Computed values

| crystal | case | functional | remark | surface energy (mean of both faces) [J/m2] | absolute vacuum-level difference between the two surfaces [eV] |
|---|---|---|---|---|---|
| freestanding anatase-phase (I41/amd) TiO2 nanosheet with (100) faces and 8 cation layers | clean slab | PBEsol on r2SCAN+rVV10 geometries | not checked against measurements | 0.69 | 0.00 |